{"compound": "ordered CdGe0.5Si0.5As2", "space_group": "I-4", "system": "neutral Cd-site vacancy, 2c position, (x, y, z) = (0, 0.5, 0.25), cadmium-rich environment", "method": "r2SCAN+rVV10", "formation enthalpy [eV]": 2.04}
{"compound": "Ba2BiFeSe5", "space_group": "Pnma", "system": "neutral Ba-site vacancy, in the barium-rich limit", "method": "r2SCAN+rVV10", "formation enthalpy [eV]": 7.22}
{"compound": "half-Heusler ScPtSb", "space_group": "F-43m", "system": "neutral Pt vacancy, Pt-rich", "method": "r2SCAN", "formation enthalpy [eV]": 2.40}
{"compound": "CaMg3SiN4", "space_group": "I41/a", "system": "neutral Ca-site vacancy, in the calcium-rich limit", "method": "r2SCAN", "formation enthalpy [eV]": 5.78}